First-principles data

Crystal, Symmetry, Case, Method, Result
NiZnC4N4, P4_2/mcm, pressurized to 3 GPa, r2SCAN0, calculated Eg^dir 6.091 eV
SnGeBi4Se8, R3m, -, MACE-MPA-0 (machine-learned potential), lowest optical phonon frequency at Γ (imaginary shown as negative) 27.32 cm⁻¹
Na4WO5, I4, -, HSE06 hybrid DFT, bulk modulus K 44 GPa
Cd2ZnS2Se, P3m1, -, DFT (PBEsol), average volume per atom 23.8 Å^3/atom
AuCu2GaS4, I-42m, -1% (001) biaxial strain, PBEsol+DMFT, maximum dynamically screened moment of a d shell in the paramagnetic state 0.019 Bohr magnetons; max. instantaneous d moment 0.419 Bohr magnetons; quasi-particle mass in units of the bare band mass 1.007
CoIrAl, F-43m, "two-up, one-down spin sequence", v2-sregTM, DOS near EF (about ±0.4 eV) 0.614 states/eV per atom; electron spin polarization in an energy window around EF -20.64 %; maximum atom-resolved spin moment 1.860 Bohr magnetons
V4Mo3Ru, P4/mmm, -, DFT (PBEsol), DOS near EF (about ±0.2 eV) 0.628 states/eV per atom
Rb4Mg2SnSi, Amm2, -, PET-OMat-S (machine-learned potential), average volume per atom 41.3 Å^3/atom